InGaAs2 (I-42d), electrons
functional: r2SCAN+SOC
remark: The undoped crystal's own electrons and holes change the coefficient by 10 μV/K or more up to 10¹⁸ per cm³ at 900 K, and the second set's often at heavier doping and lower temperature too. Those values hang on the gap, and on giving electrons and holes the same relaxation time. r2SCAN usually makes a gap too narrow. HSE06 gives these bands a gap of 0.80 eV
peak τ-scaled power factor σS²/τ at 600 K under the constraint abs(S) ≥ 100 μV K⁻¹: 1.9 ×10¹⁰ W/(m K² s)
peak τ-scaled power factor σS²/τ at 900 K under the constraint abs(S) ≥ 100 μV K⁻¹: 4.4 ×10¹⁰ W/(m K² s)

Sr2SiSe2S2 (#11)
functional: r2SCAN+rVV10
phonon cut-off frequency ν_max: 545 1/cm
ω_LO,max at Γ: 543 1/cm
mean phonon frequency: 190 1/cm
Debye temperature from the first moment of the phonon density of states: 365 K
largest phonon band gap: 98 1/cm
phonon zero-point energy E_ZP: 35.4 meV atom⁻¹